Crystal & Symmetry & System & Functional & Remark & Result \\
\hline
3C-SiC & - & iodine substitutional on carbon, charge state +3 & HSE06 & from a small supercell, whose images affect the defect strongly & I self-force constant (same in all directions) 20.8 eV/Å² \\
diamond cubic Si & Fd-3m & I on Si's site, charge +1 & PBEsol & rough, as its electronic state depends on the k-points & smallest eigenvalue of the on-site force-constant matrix of I 3.2 eV/Å²; middle eigenvalue of the on-site force-constant matrix of I 3.2 eV/Å²; maximum principal value of the onsite force-constant tensor Φii of the iodine atom 4.0 eV/Å² \\